Simulation summary

compound & space group & method & remark & V/N [Å3/atom] \\
\hline
ordered VSe0.75S1.25 & Cm & rVV10 & - & 19 \\
Ti6MoWSi8 & Cmmm & r2SCAN & - & 14 \\
HfBaAs2 & C2/m & PET-OMat-S (machine-learned potential) & - & 27 \\
NbYN2 & Pnma & r2SCAN & - & 13 \\
Al6As5P & Cm & LDA & - & 22 \\
Co6RhIr3Ru4 & Pm & PBEsol & - & 12 \\
AgSbTe & C2/m & HSE06 & doubtful: it relaxed to a cell whose proportions differ from the given one's by over 8% & 30 \\
Al3AsSb2 & P6_3mc & LDA & - & 26 \\